We ran DFT-r2SCAN on a (110)-oriented NiHfGe surface (space group F-43m) (6.1 Å film) and found that its work function is 4.21 eV.
When a (11-20)-oriented In3Ni2 surface (space group P-3m1) (6.5 Å film) is calculated with HISS, the work function is 4.46 eV.
When the (110) surface of Rh2Sn (space group Pnma) (10.0 Å film) is calculated with DFT-r2SCAN, the work function is 4.45 eV.
When a thin film exposing the (10-10) face of ReBe2 (about 11 Å thick, with Hf for the outermost Be) is calculated with DFT-HSE06, the work function is 3.67 eV.
We ran DFT-HSE06 on a (110)-oriented Au4NiY5 surface (space group P4/mmm) (9.9 Å film) and found that its work function is 3.28 eV.
We ran rVV10 on a nanosheet of SnHf2Se6 (space group P-31m) (3 layers) (remark: doubtful) and found that its work function is 5.89 eV.
We ran r2SCAN+D3(BJ) on a (110)-oriented ordered MgZr0.5Ti0.5 surface (space group P4mm) (4.2 Å film) and found that its work function is 3.44 eV.
We ran DFT-PBEsol on a (100)-oriented Ti2HfScSb2 surface (space group I4mm) (7.9 Å film) and found that its work function is 3.95 eV.
When a (110) film of Mg3RhCu2 (about 9 Å thick, with Ag for the outermost Mg) is calculated with DFT-PBEsol, the work function is 4.72 eV.
We ran HSE12s on a (10-10) film of Sc2Co3Al (about 9 Å thick (on the ordered crystal's own axes), with Fe for the outermost Co) (remark: doubtful) and found that its work function is 3.62 eV.
We ran DFT (LDA) on a (110)-oriented Pt3Zr2Si4 surface (space group Cmce) (5.1 Å film) and found that its work function is 4.61 eV.
We ran DFT-PBEsol on a (010)-oriented InAuMgCa surface (space group Cmc21) (10.4 Å film) and found that its work function is 2.89 eV.
We ran r2SCAN+SOC on a (010)-oriented Rh2Sc7Se2 surface (space group Imm2) (21.0 Å film) and found that its work function is 3.79 eV.
We ran DFT-HSE06 on the (11-20) surface of LaNbSi3 (space group P63/mmc) (9.3 Å film) and found that its work function is 4.27 eV.
We ran DFT-HSE06 on a (110)-oriented Co2NbMg surface (space group Fm-3m) (6.3 Å film) and found that its work function is 4.36 eV.
When a (110)-oriented SnCuBa surface (space group C2/m) (12.4 Å film) is calculated with DFT-PBEsol, the work function is 2.63 eV.
We ran WC on a (11-20)-oriented AlRu4Ta2Ti surface (space group R-3m) (10.9 Å film) and found that its work function is 4.39 eV.
When a (110)-oriented In8Au surface (space group I4/mmm) (13.9 Å film) is calculated with DFT-r2SCAN, the work function is 4.16 eV.
When a (100)-oriented AgPSe surface (space group Pnma) (18.4 Å film) is calculated with MS-PBEl, the work function is 4.33 eV.
We ran DFT-PBEsol on the (100) surface of Li4CuNBr2 (space group Immm) (9.1 Å film) and found that its work function is 3.37 eV.
When a (11-20)-oriented RuSrGe3 surface (space group P63/mmc) (12.3 Å film) is calculated with HSE12, the work function is 4.11 eV.
When a thin film exposing the (11-20) face of PdBaAs (about 9 Å thick, with Ni for the outermost Pd) is calculated with DFT-HSE06, the work function is 3.12 eV.
We ran rVV10 on the (110) surface of NbPt2 (space group I4/mmm) (11.9 Å film) and found that its work function is 5.07 eV.
We ran MS0 on a (110)-oriented Au4Si surface (space group I-42m) (15.9 Å film) and found that its work function is 4.58 eV.